Calculated properties

rev-vdW-DF2 predicts that transfer of PF2 from adsorbed Ru(PF2) to the Ru(0001) surface, leaving a Ru adatom (remark: this method puts whole depositions too far uphill) has a surface reaction energy ΔE, each adsorbate in its own cell of -0.13 eV. ωB97M-V//r2SCAN+rVV10 gives the reaction O-MoOCl3* + H2O + H2O → O-MoOCl2(OH)* + HCl + H2O (co-reactant's ligand exchange; following O-H* + MoOCl4 → O-MoOCl3* + HCl; the grafted Mo is bonded to one O of the surface) on α-cristobalite SiO2(101) with single silanols (one OH per surface Si) at 4.9 per nm² (slab model with a 1.63 nm² lateral cell) (remark: not checked against measurements) a coadsorption energy Eco-ads of both molecules before they react, negative if bound of -1.31 eV, an E_rxn (separated products vs. separated reactants) of 0.26 eV and an E_rxn at the most stable site found (separated products vs. separated reactants) of -0.15 eV. r2SCAN+rVV10 gives a freestanding HfO2 membrane with (011) faces and 8 cation layers, derived from the polar oIII polymorph (Pca2_1) (polar axis ∥ c, double-sided H2O adsorption at 1 per 37 Å² per face) (remark: not checked against measurements; sensitive to the arrangement of H; the k-mesh can miss a band edge) an ionization energy at the positive polar face of 4.95 eV, an ionization potential of the negatively polarized surface of 7.34 eV, an EA (positive polar face) of 1.81 eV, an Eea (negatively polarised face) of 4.20 eV and a computed energy gap (counting any surface states) of 3.14 eV. HSE06 on r2SCAN geometries predicts that an In atom (bonded to 6 O; 2.67 Å from the defect) at interstitial H (charge -1; as a hydroxyl; nearest metals Zn at 2.6 Å, In at 2.7 Å, In at 2.7 Å, In at 2.7 Å and In at 2.9 Å) in non-crystalline InGaZnO4 formed by cooling at 270 kelvin per picosecond (remark: such values missed their lab check, which had only other elements; a learned potential made the glass; it may ionize in a larger cell; metals trap two of the electrons, and in HSE06 such forms are almost never as stable as charge +1) has a ¹¹⁵In quadrupolar coupling constant C_Q of 287 MHz. RPBE + Boltzmann transport gives α-LiBi (remark: the same calculation in r2SCAN missed its lab check) a phonon-limited electrical resistivity along a at 673 K of 23.7 μΩ·cm, an electron-phonon resistivity at 673 K along [001] of 54.5 μΩ·cm and a directionally averaged electron-phonon resistivity at 673 K of 29.2 μΩ·cm. DFT (r2SCAN) predicts that a tantalum dopant on a silicon site in 3C-SiC (q = +1) has a d(Ta–C) for the 4 closest C atoms of 2.02 angstrom and a stretching force constant between tantalum and each of its 4 nearest carbon atoms of 17.5 eV/Å². r2SCAN+rVV10 predicts that wurtzite Al0.67Sc0.33N with Ga on 25% of the cation sites (stress-free, one quasi-random Al20Sc16Ga12N48 cell, uniform polarization reversal through the layered hexagonal structure) (remark: not checked against measurements) has a transition-state energy for polarization switching, relative to the initial polar state of 136.3 meV per formula unit and a relative energy of the reversed state (initial state = 0, dopants not redistributed) of 0.4 meV per formula unit. DD-PBE0 on HSE06 geometries gives N on O's site in alpha-Al2O3 (space group R-3c) (charge +2, spin 1/2, about C1 symmetry, nucleus: O with 4 Al at 1.88 to 2.08 Å, 2.52 Å from the atom with the most spin) an isotropic part of the ¹⁷O hyperfine tensor of -7.83 MHz, a ¹⁷O anisotropic HFCC A_aniso (A∥ = A_iso + 2A_aniso) of -7.72 MHz, a ¹⁷O CQ of 2.32 MHz and a Voronoi atomic spin population ρ of 0.043 electrons. r2SCAN-D4//ωB97X-D3(BJ) predicts that the gas-phase ion-pair formation e⁻ + PMe2(OSiMe3) → PMe(OSiMe3)⁺ + CH3⁻ + e⁻ (remark: not checked against measurements) has a reaction threshold energy from thermochemistry at 0 K of 9.83 eV. HSE06-D3//r2SCAN+rVV10 predicts that COS adsorbed on Si(100)-(2×1), with one H on each dimer atom (coverage 0.85 per nm², intact) (remark: not checked against measurements; at best metastable, as a reacted form is lower in r2SCAN+rVV10) has an electronic adsorption energy ΔE_ads, exothermic negative of -0.24 eV. transition-state theory on rev-vdW-DF2//r2SCAN+rVV10 predicts that the reaction MoOCl4 → MoCl4* + O* at a full inhibitor layer of butanethiol (bound by BuSH → C4H9S* + ½ H2; 5.9 per nm²) on bare Mo(110) surface (lateral cell area 1.54 nm², under 10 Pa of gas) (remark: not checked against measurements; each molecule is taken to wait as the bound ion; from a constrained structure, not a true saddle; the inhibitors move aside, over an unknown barrier; the top may be a constrained point on the way into the layer; with estimated vibrations) has a log10 of the back-reaction rate constant in s⁻¹ at 400 °C of 2.5. ωB97X-D3(BJ) predicts that the reactant complex of the gas-phase reaction MoOF4 + SiH(NH2)3 → MoH(OSi(NH2)3)F4 (singlet; second reactant: a molecular model of a hydride on nitride; surface modeled: silicon nitride) has an entropy relative to the separated reactants at 298 K and 1 bar of -172.9 J/(mol K), a r_Mo–N (extra reactant–reactant bond) of 2.23 angstrom, an order of the additional molybdenum-nitrogen bond between the two reacting species from Mayer analysis of 0.57 and a Hirshfeld partial charge summed over the first reactant's atoms of -0.24 e. optB88-vdW//r2SCAN+rVV10 predicts that the reaction [C4H9S]* + HfCl4 → Cl* + [C4H9S]HfCl3 at a full inhibitor layer of butanethiol (bound by BuSH → C4H9S* + ½ H2; 5.6 per nm²), less one molecule per cell, on clean TiN(100) (1.78 nm² of surface per supercell) (remark: not checked against measurements; from a constrained structure, not a true saddle; the constraint may raise the top; the products lie above the transition state; the reference layer relaxed to a lower form) has a transition-state energy relative to the separated reactants of 0.55 eV.